Computed values

Q: What does PET-MAD-S 1.6 (machine-learned potential) give for gamma-Si₃N₄?
A: The ΔE relative to P63/m is 161.1 meV per atom.